According to GGA-PBE, a neutral missing Fe atom in rokühnite (H₄FeO₂Cl₂) (36 atoms/cell) has a net μ_spin per cell of 14 Bohr magnetons and a maximum atom-resolved spin moment of 3.610 Bohr magnetons.